DFT results

formula & system & functional & remark & Vineyard attempt frequency along [11-1] [THz] & ν_imag at the saddle point (magnitude), along [11-1] [THz] \\
\hline
Si vacancy on the Si-terminated (112) surface of C11b WSi2 & as-cleaved surface cell kept, top atoms shifted to the lowest minimum found & r2SCAN & not checked against measurements; may depend on the cell's size; this form of the face wouldn't be stable in equilibrium & 9.1 & 3.3 \\